DFT results

* InRhZr6 [#148]: DFT-r2SCAN reflectance (450 nm) 53 %, reflectance (550 nm) 59 %, reflectance (633 nm) 63 %, reflectance (650 nm) 63 %
* HfScW4 [#216]: DFT-r2SCAN reflectance (450 nm) 63 %, reflectance (550 nm) 61 %, reflectance (633 nm) 58 %, reflectance (650 nm) 58 %
* Sr5LaZn6 [Cmmm]: DFT-r2SCAN reflectance (450 nm) 55 %, reflectance (550 nm) 64 %, reflectance (633 nm) 61 %, reflectance (650 nm) 61 %
* C2SSeTi4 [#187]: DFT-r2SCAN reflectance (450 nm) 34 %, reflectance (550 nm) 42 %, reflectance (633 nm) 48 %, reflectance (650 nm) 49 %